## ferroelectric orthorhombic hafnium(IV) oxide, substitutional Ti impurity at the Hf site complexed with an O interstitial, charge -1, spin 1/2, about C1 symmetry, nucleus: O with 3 Hf at 2.06 to 2.15 Å, 2.44 Å from the atom with the most spin
hybrid DFT (HSE06) results
remark: this charge is never the stable one; the electron may be partly the host's own
principal ¹⁷O hyperfine value (smallest in size): -1.17 MHz
principal ¹⁷O hyperfine value (middle in size): -1.28 MHz
principal ¹⁷O hyperfine value (largest in size): -20.3 MHz
core-polarization part of the isotropic ¹⁷O hyperfine coupling: 5.17 MHz

## *HfHNF → *HfHN + *F on the Hf/N-terminated HfN(100) facet
harmonic transition-state theory on rev-vdW-DF2 results
remark: this method missed its lab check on barriers
log10 of the forward rate constant in s⁻¹ (200 °C): 0.1
log10 of the forward rate constant in s⁻¹ (300 °C): 2.3
log10 of the forward rate constant in s⁻¹ (400 °C): 3.9
log10 of the backward rate constant in s⁻¹ (300 °C, per site at unit coverages): 6.5

## a-InGaZnO (In:Ga:Zn = 3:1:2), Zn atom (bonded to 4 O; 1.83 Å from the defect) at an O vacancy (charge +2; the missing O was bonded to 1 In, 1 Ga and 1 Zn; nearest metals Zn at 1.8 Å, Ga at 2.0 Å, In at 2.6 Å, In at 3.3 Å and In at 3.4 Å)
DFT (r2SCAN) results
remark: such values missed their lab check; a learned potential made the glass; the structure isn't a minimum in HSE06
quadrupole coupling C_Q of ⁶⁷Zn: 13.9 MHz
field-gradient asymmetry η: 0.35

## magnesium monoxide (MgO) (space group Fm3̄m, no. 225), substitutional Ga impurity at the Mg site complexed with a substitutional Li impurity at the Mg site, charge +1, spin 1/2, about Cs symmetry, nucleus: O with 5 Mg at 2.06 to 2.10 Å and 1 Li at 2.10 Å, 2.98 Å from the atom with the most spin, mean of 2 alike
hybrid DFT (HSE06) results
remark: HSE06, which gave the structure, may spread the hole too far
isotropic ¹⁷O hyperfine coupling a: -4.55 MHz
axial ¹⁷O hyperfine coupling b (A∥ = a + 2b): -9.14 MHz
quadrupole coupling eQVzz/h of ¹⁷O: -1.05 MHz
field-gradient asymmetry η: 0.25
net spin on the atom (in its Voronoi cell): 0.054 electrons
net s spin on the atom (in its PAW sphere): 0.001 electrons